SnSi2CGe2 (Imm2), +2% biaxial strain in the (001) plane, other dimensions held | PBEsol | mean nearest-neighbour distance 2.257 Å | minimum first-shell coordination distance d_min of C 2.061 Å | largest C–ligand distance in the first coordination shell 2.295 Å
YLuSe2F2 (R-3m), +1.6% biaxial strain in the (0001) plane, other dimensions held | PBE | lowest zone-center optical phonon frequency (negative if imaginary) 40.13 cm^-1 | average high-frequency dielectric constant 5.450
Al4NPAs2 (Cm), -1.5% biaxial strain in the (001) plane | PBEsol | strain energy E_s 3.566 meV atom⁻¹ | half-trace of the in-plane stress tensor (compression negative) -2.094 GPa
CdZn4S5 (R3m) | Stillinger-Weber (force field) | Voigt–Reuss–Hill shear modulus 29.23 GPa | isotropic Young's modulus in the Voigt–Reuss–Hill (VRH) scheme 78.11 GPa | single-crystal elastic constant C11 121.3 GPa | single-crystal elastic constant C12 56.60 GPa | single-crystal elastic constant C13 58.28 GPa | single-crystal elastic constant C33 126.7 GPa